Mg2GeSiN4 (space group I-4, no. 82), at 10 GPa / PBEsol / average electron effective mass: 0.46 m0
ZrSiC2 (space group P63mc), +2.4% biaxial strain in the (0001) plane, other dimensions held / PBE / average electron effective mass: 0.52 m0
GeSi3 (space group Cm, no. 8), under uniaxial strain of +1.5% in the [100] direction / PBEsol / average electron effective mass: 0.27 m0
aluminum niobate (AlNbO4) (space group P-4m2, no. 115) / PBE (remark: doubtful) / average electron effective mass: 0.72 m0
Ga2AlPAs2 (space group Imm2, no. 44) / r2SCAN / average electron effective mass: 0.12 m0
tetragonal zirconium oxysulfide (space group P4/nmm, no. 129), +1.5% biaxial strain parallel to (001) / LDA / average electron effective mass: 0.41 m0
Be4Zn4S7Se (space group P3m1, no. 156) / PBE / average electron effective mass: 0.28 m0
HfZr2TiO8 (space group I-42m) / optB88-vdW / average electron effective mass: 2.98 m0
In5AlN6 (space group P31m, no. 157) / r2SCAN / average electron effective mass: 0.07 m0
Pb2TiSnO6 (space group P4/mmm, no. 123), at 6 GPa / PBE (remark: doubtful) / average electron effective mass: 0.74 m0
InGaS3 (space group R32, no. 155) / PBEsol / average electron effective mass: 0.07 m0
BaCaFeH6 (space group F-43m, no. 216) / LDA / average electron effective mass: 1.27 m0
Mg5CdO6 (space group Cm, no. 8) / PBEsol / average electron effective mass: 0.32 m0
ZnSiCl6 (space group P-3) / AM05 / average electron effective mass: 1.56 m0
Cu2InGaTe4 (space group I-4, no. 82), under uniaxial strain of -1.5% in the [001] direction / PBEsol (remark: doubtful: the gap is so narrow that the bands may be inverted) / average electron effective mass: 0.03 m0
Na2ZnSiO4 (space group Pc), +2.4% biaxial strain in the (001) plane / revPBE / average electron effective mass: 0.43 m0
K3TaO8 (space group I-42m), +1.6% biaxial strain in the (001) plane, other dimensions held / PBEsol / average electron effective mass: 1.47 m0
HfPtS4 (space group P2/m, no. 10) / PBE+D3(BJ) / average electron effective mass: 0.44 m0
Sc2InYN4 (space group P4/mmm, no. 123) / PBEsol (remark: doubtful: the gap is so narrow that the bands may be inverted) / average electron effective mass: 0.20 m0
NaAs (space group P212121), at 4 GPa / TPSS / average electron effective mass: 0.28 m0
zinc-blende GaP (space group F-43m) / r2SCAN / average electron effective mass: 0.31 m0 [experiment: electron mass = 0.25 m_e (n-type, cyclotron mass, B along [100], pulsed-field cyclotron resonance)]
NaNbSe2 (space group P63/mmc), -2.4% biaxial strain in the (0001) plane / PBE / average electron effective mass: 0.45 m0
ZrWO5 (space group Pmn21, no. 31) / LDA / average electron effective mass: 0.60 m0
PAsO4 (space group Pnma, no. 62), -3% biaxial strain parallel to (100) / r2SCAN+D3(BJ) / average electron effective mass: 1.19 m0